Q: What does DFT (r2SCAN) give for Sc₆Ag₅Al [Cmmm]?
A: The mean atoms-in-molecules (AIM) charge on Sc is 1.52 e, the mean atoms-in-molecules (AIM) charge on Ag is -1.57 e and the mean atoms-in-molecules (AIM) charge on Al is -1.27 e.